We ran RPBE on r2SCAN geometries on gallium diffusing by the vacancy mechanism in MoC [P-6m2] (on the Mo sublattice, in a pair with one Mo vacancy) (remark: not checked against measurements; activation energies built on it missed their lab check) and found that its in-plane migration barrier, (001) plane is 2.90 eV, its Em (3D), upper bound is 3.60 eV and its highest transition-state energy among the impurity hops, referenced to the ground-state impurity–vacancy complex is 1.08 eV.
We ran transition-state theory with Eckart tunneling on ωB97M-V//ωB97X-D3(BJ) on the gas-phase abstraction Ni(EtCp)2 + CH3 → Ni(cyclo[C(CH2CH2)CHCHCHCH])(EtCp) + CH4 (remark: not checked against measurements; spin-contaminated) and found that its decadic logarithm of the fraction of reactive collisions in the infinite-pressure limit at 100 °C is -11.3, its decadic logarithm of the fraction of reactive collisions in the infinite-pressure limit at 200 °C is -10.2, its decadic logarithm of the fraction of reactive collisions in the infinite-pressure limit at 300 °C is -9.3 and its decadic logarithm of the fraction of reactive collisions in the infinite-pressure limit at 400 °C is -8.6.
We ran harmonic transition-state theory on optB88-vdW//rev-vdW-DF2 on the reaction CHNH2* → NH2* + CH* on Si-terminated Mo5Si3(110) (remark: the same calculation in rev-vdW-DF2 missed its lab check on barriers) and found that its log10 of the forward rate coefficient in s⁻¹ at 200 °C is 7.0, its log10 of the forward rate coefficient in s⁻¹ at 300 °C is 8.2, its log10 of the forward rate coefficient in s⁻¹ at 400 °C is 9.1 and its log10 of the site-normalized backward rate constant in s⁻¹ at unit coverages, 300 °C is -2.4.
When one HF molecule in amorphous GeS2 is calculated with transition-state theory on r2SCAN+rVV10 (remark: not checked against measurements; a learned potential made the glass; may hold only below about 10^4 Pa; uncertain by an order of magnitude or more; a real film may be far more permeable), the log₁₀[P/(mol m⁻¹ s⁻¹ Pa⁻¹)] for the dilute gas at 25 °C, 5-cell median is -13.5.
We ran r2SCAN with HSE06 band edges on scandium at the magnesium position (Sc_Mg) in Al2MgO4 spinel [Fd-3m] (under the most favourable growth conditions for the dopant, Δμ_Sc = -1.53 eV and Δμ_Mg = -0.82 eV relative to the elemental phases) (remark: not checked against measurements) and found that its formation energy at the VBM for charge state +1 is -4.18 eV and its defect formation energy at mid-gap is -0.59 eV.
When the band of the bend of OH bonded to Si (one mode per cell) at the reacting site before the step O-HfCl(OH)2* + H2O → O-Hf(OH)3* + HCl (earlier: HfCl4 binds at O-H and loses Cl as HCl, then H2O replaces the grafted group's Cl with OH, releasing HCl (twice)) on α-cristobalite SiO2(101) with 4.9 single silanols per nm² (1.6 nm² cell) is calculated with r2SCAN+rVV10 (remark: such values missed their lab check in r2SCAN+rVV10), the vibrational frequency in the harmonic approximation is 1054 cm^-1.
We ran r²SCAN on the hafnium-yttrium pair (Hf_La–Y_La) in A-type La2O3 (charge +1, on the O site with 4 La at 2.37 to 2.45 Å, atom: Y with 7 O at 2.24 to 2.60 Å, part of the defect) and found that its ground-state Bader charge of Y is 2.21 e.
When the reaction AlCH3(g) + NH2* → NH(AlH(CH3))* (insertion in a surface bond) at a surface In atom on otherwise H-covered InN(0001) (H on three top atoms in four, a neighbouring In bears H, 1.30 nm² cell) is calculated with transition-state theory on HSE06-D3(BJ)//r2SCAN+rVV10 (remark: not checked against measurements; its electronic state is in doubt; the path was followed in a higher electronic state; the surface has already gained unpaired spins; the surface rearranged as it relaxed), the common logarithm of the rate constant in s⁻¹ for the adsorbed reactant to cross the barrier at 400 °C is 3.1, the common logarithm of the rate constant in s⁻¹ for the adsorbed reactant to cross the barrier at 550 °C is 5.0 and the common logarithm of the rate constant in s⁻¹ for the adsorbed reactant to cross the barrier at 700 °C is 6.3.
When an interstitial tantalum atom (Ta_i) in As2Se3 [C2/m] (using elemental reference phases for the atomic chemical potentials) is calculated with r2SCAN+rVV10 with HSE06 band edges (remark: a lower state may be missing; the guest may have taken a host atom's site; not checked against measurements), the defect formation energy at mid-gap is -0.28 eV and the thermodynamically stable charge state at EF = E_VBM + Eg/2 is 3 e.
We ran PBEsol ΔSCF on HSE06 geometries on a Hf atom (bonded to 6 O at 1.98 to 2.37 Å; 5.6 Å from the defect's centre; 1.3 Å into the amorphous HfO2 from the interface) at an O vacancy with added H (charge +3; 4.2 Å into the amorphous InGa3Zn2O8 from the interface) in a stack of amorphous HfO2 film on amorphous InGa3Zn2O8 (remark: atoms' shifts narrowly missed their lab check; one small model of the interface; includes a wider rearrangement of the stack; atoms move off their sites; the passivant doesn't stay bonded at the defect; the frozen core made Hf's shifts 21% too large in test molecules) and found that its Hf 4f BE shift (reference: mean peak position inside the amorphous HfO2, defect absent) is 0.32 eV, its initial-state part of ΔEB(Hf 4f) w.r.t. the mean EB of interior sites in amorphous HfO2 with the defect absent is 0.30 eV and its Hf 4f CLS, screening part (ref. mean line inside defect-free a-HfO2) is 0.02 eV.
When TiBr4* on Al-terminated Al3Ti(110) precovered by CH3CH(CH2)CH3* at 3.6 nm⁻² (lateral cell area: 1.4 nm²) is calculated with rev-vdW-DF2 (remark: the program warned about an electronic state; an adsorbed state may be short-lived), the sum of net atomic Bader charges over the adsorbate is -0.19 e, the work function change upon adsorption, ΔΦ is 0.41 eV and the highest harmonic wavenumber of the adsorbate is 374 cm^-1.
When aqueous-phase SiF3-N(CH3)SiH3 (prior to attack on the bond marked by the dash) is calculated with B3LYP-D4/C-PCM, the silicon–nitrogen separation along the bond to the leaving group is 1.668 Å.
We ran r2SCAN+rVV10 on the reaction HBr(g) → HBr(surface, split or whole) on HBr/α-MoO3(010) adsorption system (10.8 molecules nm⁻², initially clean surface) (A = 1.29 nm² per surface cell) (remark: not checked against measurements; a rebuilt layer, which a real surface needn't reach; the slab may be too thin) and found that its mean energy of reaction for building up this coverage from zero is -0.47 eV and its average reaction energy from 7.0 per nm² to this coverage is -0.36 eV.
We ran r²SCAN on a single interstitial K atom in a-Ta50Si20N30 (relaxation started from the biggest holes in the network, averaged over sites) (remark: a learned potential made the glass) and found that its QTAIM charge of K at the equilibrium position is 0.61 e, its QTAIM atomic volume of K at the equilibrium position is 14.2 Å^3, its atomic magnetic moment of K at a local energy minimum is 0 μ_B and its shortest K–X distance (X = any atom), relaxed geometry is 2.52 Å.
We ran harmonic transition-state theory on RPBE//rev-vdW-DF2 on HfNCl3* dissociation to HfCl3* and N* on HfN(100) with mixed Hf/N termination (remark: the saddle has no imaginary mode on a rigid slab; the barrier may be too low, as DFT didn't follow the whole path) and found that its log10 of the forward rate coefficient in s⁻¹ at 200 °C is -28.3, its log10 of the forward rate coefficient in s⁻¹ at 300 °C is -21.1, its log10 of the forward rate coefficient in s⁻¹ at 400 °C is -16.1 and its log10 of the site-normalized backward rate constant in s⁻¹ at unit coverages, 300 °C is 3.2.
When the reaction Ni(CH2CHCH2)(Cp)* → Ni(CH2CHCH2)* + (Cp)* on Si-terminated NiSi2(111) precovered with 5.2 CH2CHCH2 per nm² (lateral cell area: 1.15 nm²) is calculated with harmonic transition-state theory on optB88-vdW//rev-vdW-DF2 (remark: the same calculation in rev-vdW-DF2 missed its lab check on clean surfaces' barriers; the surface itself rearranges; the layer rearranges into a lower form than its reference; counts from the reactant's rearranged layer; the top may be too high, as its layer is in a higher form than the reactant's; the search may have missed a lower arrangement of the layer; a lower path may have been missed; only an estimate, as no saddle converged; may be too fast, as any rise to the separated fragments isn't counted), the log10 of the forward rate coefficient in s⁻¹ at 200 °C is -32.1, the log10 of the forward rate coefficient in s⁻¹ at 300 °C is -24.2 and the log10 of the forward rate coefficient in s⁻¹ at 400 °C is -18.7.
We ran B3LYP-D4/C-PCM with no outer waters on aqueous [Ag(C3H2O4)(OH)]²⁻ (linear, singlet, ligand bound by 1 carboxyl O; ligand, in any protonation state: malonate) and found that its O-H bond distance (most positive H) is 0.969 Å, its zero-point energy is 168.9 kJ mol⁻¹ and its coordination number of Ag is 2.
We ran HSE on Rh on Al's site in α-Al2O3 [R-3c] (charge -1, spin 1/2, about C1 symmetry, nucleus: Al with 6 O at 1.82 to 2.03 Å, 2.76 Å from the atom with the most spin) (remark: the isotropic part lacks core polarization) and found that its a_iso(²⁷Al) is -4.55 MHz and its b(²⁷Al) = (A∥ − A_iso)/2 is 0.73 MHz.
We ran CCSD(T)//ωB97X-D3(BJ) on gaseous RhO2 (name: rhodium dioxide) and found that its adiabatic electron affinity (AEA) is 2.70 eV.
When Te on O's site in wurtzite ZnO [P63mc] (net spin 0 μB at charge +2 and 1 μB at charge +1) is calculated with r²SCAN (remark: one vibration describes it poorly; one charge would lose its carrier to a band; such barriers missed their lab check, and real ones can be far lower), the classical activation energy for hole capture at charge +1, from the CC diagram is 0.68 eV.
We ran r2SCAN ΔSCF on r2SCAN+rVV10 geometries on a C atom (bonded to O and Mo, and to 2 Cu of the surface; one of 2 alike) of intact adsorbed Mo(CO)6 on pristine Cu(100) (coverage 0.99 × 10¹⁴ cm⁻²) (remark: its lab check passed, but had no case like this; at best metastable, as a reacted form is lower) and found that its BE(C 1s) relative to the Fermi edge with single-line experimental calibration is 285.33 eV.
We ran rev-vdW-DF2 on C2H4/Ni2Al3(10-11) (Al-terminated) (remark: this method missed its lab check on binding energies) and found that its harmonic Gibbs free energy of adsorption at 10 Pa and 200 °C is -0.45 eV, its harmonic Gibbs free energy of adsorption at 10 Pa and 300 °C is -0.20 eV and its harmonic Gibbs free energy of adsorption at 10 Pa and 400 °C is 0.04 eV.
We ran binary-encounter-Bethe (BEB) theory on G0W0 levels//ωB97X-D3(BJ) on gaseous CF3CO (name: trifluoroacetyl radical) (remark: not checked against measurements) and found that its Maxwellian EII rate coefficient at kT_e = 2 eV is 4.4e-17 m³/s, its Maxwellian EII rate coefficient at kT_e = 3 eV is 4.6e-16 m³/s, its Maxwellian EII rate coefficient at kT_e = 5 eV is 4.2e-15 m³/s and its Maxwellian EII rate coefficient at kT_e = 10 eV is 3.2e-14 m³/s.
We ran LAK on r2SCAN geometries on an O atom (bonded to 1 In, 1 Ga and 2 Zn; 3.12 Å from the defect) at an O vacancy holding one H (charge -1; as H on metal; the missing O was bonded to 1 In, 1 Ga and 2 Zn; nearest metals Zn at 1.3 Å, Ga at 1.9 Å, Zn at 1.9 Å, In at 2.6 Å and Ga at 3.2 Å) in InGaZnO4 (amorphous, quench rate = 3 K/ps) (remark: such values missed their lab check; a learned potential made the glass; it may ionize in a larger cell; metals trap two of the electrons, and in HSE06 such forms are almost never as stable as charge +1) and found that its ¹⁷O C_Q is -1.28 MHz.
We ran optB88-vdW//rev-vdW-DF2 on the reaction CH3Cl* → CH3* + Cl* on Rh(100) (remark: the same calculation in rev-vdW-DF2 missed its lab check) and found that its forward barrier Ea,fwd, referenced to the adsorbed reactant is 0.68 eV and its TS energy vs. gas-phase reactant is 0.00 eV.
When an O atom (bonded to 3 Ga; 3.52 Å from the defect) at interstitial H (charge +1; as a hydroxyl; nearest metals Ga at 2.4 Å, Ga at 2.5 Å, Ga at 2.8 Å, Ga at 3.0 Å and Ga at 3.1 Å) in non-crystalline Ga2O3 is calculated with r²SCAN (remark: such values missed their lab check; a learned potential made the glass; includes a lasting rearrangement of the glass), the ¹⁷O C_Q is 6.00 MHz and the asymmetry ηQ of the quadrupole coupling tensor is 0.64.
When Mg/Ge co-substituted GaN in the layered hexagonal phase, kept flat, with cation-site fractions of 8.33% and 8.33%, respectively (fully relaxed, single Ga40Mg4Ge4N48 SQS) is calculated with r2SCAN+rVV10, the mean qB(Ga) is 1.70 e, the mean qB(Mg) is 1.71 e, the mean qB(Ge) is 2.11 e and the mean qB(N) is -1.74 e.
We ran HSE06 on r2SCAN geometries on an In atom (bonded to 5 O; 3.78 Å from the defect) at interstitial H (charge -1; as a hydroxyl; nearest metals Ga at 2.3 Å, Ga at 2.6 Å, In at 2.6 Å, Ga at 2.7 Å and In at 2.7 Å) in amorphous In-Ga-O with In:Ga = 1:1 (remark: such values missed their lab check, which had only other elements; a learned potential made the glass; metals trap two of the electrons, and in HSE06 such forms are almost never as stable as charge +1; includes a lasting rearrangement of the glass) and found that its ¹¹⁵In quadrupolar coupling constant C_Q is 199 MHz.
When a Ga atom (with a share of the trapped electrons; neighbours O at 1.87, 1.91 and 1.91 Å; nearest metal In at 2.63 Å; 4.28 Å from the defect) at interstitial H (charge -1; as a hydroxyl; nearest metals Ga at 2.4 Å, In at 2.6 Å, Ga at 2.6 Å, Ga at 2.9 Å and In at 3.2 Å) in amorphous In-Ga-O with In:Ga = 1:5 is calculated with r²SCAN (remark: not checked against measurements; a learned potential made the glass; metals trap two of the electrons, and in HSE06 such forms are almost never as stable as charge +1; includes a lasting rearrangement of the glass; without the cell's charged background, about 0.2 eV higher per unit of positive charge; with the core hole its sign may differ), the initial-state ΔBE(Ga 1s) vs. the Ga mean in the defect-free film is -0.08 eV and the initial-state ΔBE(Ga 1s) vs. the same atom without the defect is -0.18 eV.
We ran r2SCAN on r2SCAN+rVV10 geometries on an F atom (bonded to C, and to Ti of the surface; one of 2 alike) of intact adsorbed CH2F2 on pristine TiN (100) facet (coverage 0.86 × 10¹⁴ cm⁻²) (remark: the hole is probably overscreened in this small cell) and found that its QTAIM charge of F in the presence of the core hole, including the hole's charge is -0.05 e and its Bader electron gain ΔN of the adsorbate in response to core ionization (overestimates the transferred charge) is 0.61.
We ran r²SCAN on Na_Ga at an a-type edge threading dislocation in GaN [P63mc] (Burgers vector 1/3⟨11-20⟩, line along [0001], glide plane (1-100), core structure: 5/7 ring, one defect per 10.4 Å of line) and found that its shortest interatomic distance from Na in the bulk crystal (charge state -2) is 2.20 Å and its q_Löwdin(Na), bulk, defect charge -2 is 0.80 e.
We ran r²SCAN on C on Si's site with added H near the interface of nitrided SiO2 on 4H-SiC(11-20) (interface 1, depth 6.8 Å on the 4H-SiC side) (remark: one site in one model; the passivant doesn't stay bonded at the defect; the same calculation in HSE06 missed its lab check) and found that its (+1/0) charge transition level above the VBM of 4H-SiC is 1.12 eV and its (0/-1) charge transition level above the VBM of 4H-SiC is 2.25 eV.